DFT results

transition-state theory on r²SCAN+rVV10 gives RuO4 adsorbed on a full inhibitor layer of butylphosphonic acid (bound by BuPO3H2 + OH* → PC4H10O3* + H2O; 3.4 per nm²), less one molecule per cell, on amorphous SiO2 with 4.1 OH per nm² (1.45 nm² cell) (remark: not checked against measurements; one patch of a glass that a learned potential made; the slab has a lower form; with estimated vibrations) an Arrhenius desorption activation energy of the intact molecule at 250 °C of 0.54 eV, a log₁₀ of the Arrhenius prefactor for desorption of the intact molecule, in s⁻¹, at 250 °C of 15.4, a decadic logarithm of the molecular desorption rate constant in s⁻¹ at 150 °C of 9.0, a decadic logarithm of the molecular desorption rate constant in s⁻¹ at 250 °C of 10.2 and a decadic logarithm of the molecular desorption rate constant in s⁻¹ at 350 °C of 11.1.